First-principles data

1. SnTiF8 (Cmmm): HSE theoretical band gap 5.95 eV